DFT results

Within r2SCAN, CaBeSi2As4 [I-4] is found to have a density of 3.675 g/cm^3, a mean nearest-neighbour distance of 2.413 Å, a unit-cell parameter a of 5.866 Å, a c lattice constant of 10.64 Å and an average Ca-site bond length (4 nearest neighbors) of 2.766 Å.
Within r2SCAN, Zn2Ag2LaBa [P-3m1] is found to have a density of 6.534 g/cm^3, a mean nearest-neighbour distance of 2.950 Å, a unit-cell parameter a of 4.710 Å, a c lattice constant of 8.237 Å and an average Ag-site bond length (3 nearest neighbors) of 2.719 Å.